First-principles data

Q: What does DFT-r2SCAN give for orthorhombic NiSbF(010) surface (space group #59) (NiSbF termination above NiSbF)?
A: The work function φ is 5.0 eV.

Q: What does DFT-r2SCAN give for the (100) surface of Mg2Rh5GeB2 (space group P4/mbm) (ending in Mg over Rh)?
A: The work function φ is 4.2 eV.